Nd$_{5}$Tl$_{2}$Te$_{2}$ [Cmce]
functional: r²SCAN+rVV10
remark: 4f moments left out
magnetic moment: 0.32 μB per atom

TaV$_{2}$W$_{2}$Si$_{10}$(112) surface [I4/mmm]
functional: r2SCAN
surface energy: 2.34 J/m²

LaSiO$_{3}$F [P-62c]
functional: r2SCAN
density: 4.93 g/cm³
energy above competing phases: -5 meV/atom
cohesive energy: 6.64 eV/atom

ZrRu$_{2}$(11-21) surface [P6$_{3}$/mmc]
functional: r2SCAN
surface energy: 2.59 J/m²

SrRu$_{2}$As$_{2}$ [I4/mmm]
functional: r2SCAN
shear modulus: 43 GPa
Young's modulus: 110 GPa

BiSiTe3 [R-3]
functional: r²SCAN+rVV10
density: 6.12 g/cm³
energy above competing phases: -39 meV/atom
cohesive energy: 3.20 eV/atom

PbZnSiO$_{4}$ [Pna2$_{1}$]
functional: r2SCAN
shear modulus: 34 GPa
Young's modulus: 86 GPa

SrZrSe$_{3}$ [Pnma]
functional: DD-r²SCANH with spin-orbit coupling
theoretical band gap: 0.93 eV

AgGaTe2 [I-42d]
functional: r²SCAN+rVV10, for its lowest face
surface energy: 0.40 J/m²
ionisation energy of the face: 5.39 eV

Hf$_{2}$Bi [C2/m]
functional: r2SCAN
bulk modulus: 103 GPa

K$_{2}$NaCl$_{3}$ [P-3m1]
functional: r2SCAN
theoretical band gap: 5.77 eV

Hf$_{4}$N [P-43m], non-spin-polarized
functional: r2SCAN
formation energy: -0.43 eV per atom

LaIr5Si2 [Immm]
functional: r2SCAN
density: 14.77 g/cm³
energy above competing phases: 52 meV/atom
cohesive energy: 6.84 eV/atom
states at Fermi level: 0.66 per eV per atom

CaMg$_{6}$Hf(BO$_{3}$)$_{6}$ [R-3]
functional: r2SCAN
density: 3.34 g/cm³
energy above competing phases: 105 meV/atom
cohesive energy: 6.22 eV/atom

Sc8Sb4Te3 [C2/m]
functional: r2SCAN
formation energy: -1.05 eV per atom

Zn$_{2}$Ge$_{2}$SbAs$_{3}$(100) surface [C2]
functional: r²SCAN+rVV10
surface energy: 0.85 J/m²